DFT results

formula  symmetry  method  D(E) averaged from about 0.2 eV below to about 0.2 eV above EF [states/eV per atom]
TlIn3SbBi3  Amm2  DFT (PBE)  0.318